Compound, System, Theory, Remark, Result
β-silicon nitride, "(V_Si + O_i) complex, charge +3, spin 1/2, about C1 symmetry, nucleus: Si with 4 N at 1.71 to 1.89 Å, 2.91 Å from the atom with the most spin", r2SCAN on HSE06 geometries, -, atomic spin population (Voronoi partitioning) 0.011 electrons
amorphous-phase In2O3, "O atom (bonded to 4 In; 3.27 Å from the defect) at an O vacancy (charge +2; the missing O was bonded to 3 In; nearest metals In at 2.1 Å, In at 2.5 Å, In at 3.3 Å, In at 3.4 Å and In at 3.5 Å)", HSE06 on r2SCAN geometries, "such values missed their lab check; a learned potential made the glass; includes a lasting rearrangement of the glass; the sign means little, as η is near 1", ¹⁷O quadrupole coupling C_Q (eQV_zz/h) 3.01 MHz
W(CH3)3(CH)(ads) on W(110), -, rev-vdW-DF2, -, shortest W-W bond length at the adsorbate/surface interface 2.63 angstrom; minimum bond length from adsorbed-species carbon to surface tungsten 2.19 angstrom; minimum bond length from adsorbed-species hydrogen to surface tungsten 2.01 angstrom; length of the longest W-C bond within the adsorbed species 2.17 angstrom; length of the longest C-H bond within the adsorbed species 1.17 angstrom
gas-phase dissociation WCp(CO)2⁻ → WCp(CO)⁻ + CO, -, ωB97M-V//ωB97X-D3(BJ), not checked against measurements; a ground state's spin is unsure; spin-contaminated, ΔE of dissociation at 0 K 2.83 eV